SrBaAsSbO₆ (No. 8)
functional: PBEsol
volume per atom: 14 Å³ per atom

TlLi₂SbO₄ (No. 121)
functional: r2SCAN
lowest Γ-point phonon frequency excluding acoustic modes (imaginary reported as negative): 74.59 cm^-1
mean clamped-ion dielectric constant: 4.266
directionally averaged long-wavelength refractive index: 2.065
refractive index difference n_e − n_o: -0.043

WScN₃ (No. 11)
functional: LDA
remark: doubtful: it includes the strain energy of another functional's geometry
E_form: -1.3 eV per atom

SnSiO4 (P2221)
functional: AM05
average electron effective mass: 0.69 mₑ